DFT results

HfC (P6₃/mmc, No. 194) by GGA-PBE -> cell volume per atom 14.9 A^3/atom